Computed values

tetragonal SnHf2 (space group I4/mmm), (001) facet, 4.8 Å film by PET-OMAD-S (machine-learned potential) => γ_surf 2.4 J m⁻²
triclinic Ga22Li2Ge3 (space group P1), middle pair by r²SCAN (remark: doubtful) => DOS near E_F (about ±0.4 eV) 0.299 states/eV per atom
tetragonal Al4Ni3Co2Ti (space group P4mm), Ge(Al) center (site 3 of 4), 1 in 16 by PET-OMat-S (machine-learned potential) => energy of substitution 1.0 eV
cubic CuPt7 (space group Fm-3m), Bi(Cu) center, 1 in 4 by HSE (remark: doubtful) => energy of substitution 0.1 eV
cubic ZnRhSc2 (space group Fm-3m), (110) facet, 4.6 Å film by optB86b-vdW => E_vac − E_F 3.5 eV
orthorhombic ordered Mg0.5Zn0.5S0.75Se0.25 (space group Amm2) by GGA-PBEsol => total (electronic + ionic) dielectric constant 8
monoclinic NiC2N2SeS (space group Cm) by r2SCAN+rVV10 => calculated band-gap energy 1.0 eV
tetragonal ordered Cs0.25K0.25Rb0.5CaAs (space group I4mm) by r²SCAN (remark: doubtful) => m_h* (harmonic average over directions) 1.435 m_e